formula & space group & functional & result \\
\hline
Rh$_2$CoLaB & P4/mmm & r²SCAN & La magnetic moment -0.07 μB; Co magnetic moment 1.19 μB; B magnetic moment -0.06 μB \\
TiFe$_{11}$O$_{16}$ & Pnnm & r2SCAN+U & Ti magnetic moment -0.08 μB \\
ZrMg$_7$ & Fm-3m & r²SCAN & Zr magnetic moment 0.71 μB \\
Mn$_3$Cr$_2$Ti & P4/mmm & r²SCAN & Ti magnetic moment -1.10 μB; Cr magnetic moment -2.88 μB \\
MnCu5 & Cmmm & r²SCAN & Mn magnetic moment 3.88 μB \\
RuMgSr$_2$O$_6$ & R-3 & r²SCAN & Ru magnetic moment 1.07 μB; O magnetic moment 0.07 μB \\
PuSc$_3$S$_4$ & R-3m & r²SCAN & Pu magnetic moment 5.00 μB \\
VTeSe$_4$ & C2/m & r2SCAN+rVV10 & V magnetic moment 1.51 μB \\
ZrTi3Co4 & P4/mmm & r²SCAN & Zr magnetic moment -0.17 μB; Co magnetic moment 1.43 μB \\
V5Ru6Pd & Immm & r²SCAN & Pd magnetic moment -0.09 μB \\
ScCuEuSe$_2$S & Cmcm & r²SCAN & Eu magnetic moment 6.83 μB; Sc magnetic moment 0.03 μB \\
IrCo$_3$ & I4/mmm & r²SCAN & Ir magnetic moment 0.89 μB \\
Fe$_3$MnSi$_4$ & R3 & r²SCAN & Mn magnetic moment 2.23 μB; Fe magnetic moment 1.18 μB \\
RuNi$_3$Y$_2$As$_4$ & P-4m2 & r²SCAN & Ru magnetic moment 0.30 μB \\
CsNpP$_2$O$_8$ & P-3 & r²SCAN & Np magnetic moment 1.85 μB \\
Cr$_2$CoSeS$_3$ & Imm2 & r²SCAN & Se magnetic moment -0.12 μB \\